DFT results

At the PBEsol level, CuHg2BSeS3 in P1 shows a formation energy referenced to the I-4 phases of CuHg2BS4 and CuHg2BSe4 of 0.376 meV atom⁻¹.